First-principles data

rVV10 gives CdSnSSe (Pmm2) (at 8 gigapascals) a N(E) within ~0.2 eV of EF of 0.216 states/eV per atom.
vdW-DF2 gives Sc3NiZn2 (P-3m1) (at 6 gigapascals) a N(E) within ~0.2 eV of EF of 0.741 states/eV per atom.